compound & space group & method & result \\
\hline
Li2HfO3 & C2/c & r²SCAN & modulus of elasticity in shear 69.4 GPa; tensile modulus 173 GPa \\
Cr₂BaK₂O₈ & R3̄m & r²SCAN & net magnetization 0.00 μB per atom \\
Tc₃VO₈Cl₄ & Pm & r²SCAN+rVV10 & maximum local magnetic moment 1.27 μ_B; spontaneous magnetization 0.00 T; magnitude of the spin polarization at the Fermi level 11 %; lowest energy among non-FM spin configurations, referenced to FM -66.6 meV per magnetic atom \\
Pd₂Rb₅Cl₉ & C2/m & r²SCAN & calculated density 3.35 g/cm3; E_hull (compound itself excluded from the hull) 38 meV per atom; cohesive energy per atom 3.14 eV/atom \\
PdMgLa & P6̄2m & GGA-PBE & average volume per atom 24.2 A^3/atom \\
CrMn₂F₆ & P4₂/mnm & r²SCAN+U & average volume per atom 13.3 A^3/atom \\
Ge₂O₃Cl₂ & R3̄ & r²SCAN+D4 & E_form -1.52 eV/atom \\
VCu₃O₅Cl & Cm & r²SCAN & calculated density 4.07 g/cm3; E_hull (compound itself excluded from the hull) 36 meV per atom; cohesive energy per atom 4.53 eV/atom; DOS at E_F 0.35 per eV per atom \\
GdCs₅O₃Te & Cm & GGA-PBE & maximum local magnetic moment 6.71 μ_B; spontaneous magnetization 0.21 T; lowest energy among non-FM spin configurations, referenced to FM 0.0 meV per magnetic atom \\
Ag3Cu3Mn2O10 & P-1 & r²SCAN+U & E_form -0.96 eV/atom \\
AgIrP₂O₈ & C2/m & r²SCAN & calculated density 5.41 g/cm3; E_hull (compound itself excluded from the hull) 24 meV per atom; cohesive energy per atom 4.86 eV/atom; DOS at E_F 0.23 per eV per atom \\
HgMnV2O6 & I41/amd & r²SCAN+U & average volume per atom 21.8 A^3/atom \\